First-principles data

antipolar orthorhombic (Pbca) Hf0.5Zr0.5O2 doped with 12.5 cat.% Ti (film constrained in plane to the (001) net of the polar phase, biaxially strained by 0%, own lowest-energy orientation, alloy modeled by one Hf14Zr14Ti4O64 SQS) was studied in HSE06 on r2SCAN+rVV10 geometries (remark: not checked against measurements), where its offset of the highest occupied level from that of the polar Pca2_1 film, aligned at the anions equals -0.10 eV and its anion-aligned conduction band edge, with the polar Pca21 film's conduction band edge as zero equals -0.12 eV.
Sc-substituted polar orthorhombic HfO2 with Sc on 6.25% of cation sites and 1.56% of the O sites vacant to compensate it (film constrained in plane to the (111) net of the polar phase, biaxially strained by +2%, own lowest-energy orientation, alloy modeled by one Hf30Sc2O63 SQS) was studied in HSE06 on r2SCAN+rVV10 geometries (remark: not checked against measurements), where its offset of the highest occupied level from that of the polar Pca2_1 film, aligned at the anions equals 0.00 eV and its anion-aligned conduction band edge, with the polar Pca21 film's conduction band edge as zero equals 0.00 eV.